DFT results

Formula, Space group, Case, Method, Maximum local spin moment [μ_B]
W5Re12Fe12, I-43m, -, DFT-PBE, 1.860
Mn2 S7 Y2, Fd-3m, FM state, DFT-r2SCAN, 3.144